[r2SCAN meta-GGA] SrIrSb (Pnma, orthorhombic): zz component of the Ir electric-field-gradient tensor in its principal axis system = 16.8 ×10²¹ V/m², asymmetry parameter η of the Ir EFG tensor = 0.19
[r2SCAN meta-GGA] RbLiHgF6 (P312, trigonal): zz component of the Hg electric-field-gradient tensor in its principal axis system = 4.14 ×10²¹ V/m², asymmetry parameter η of the Hg EFG tensor = 0.00, magnitude of e²qQ/h at the Hg site = 38.7 MHz, highest pure quadrupole resonance frequency of mercury = 19.4 MHz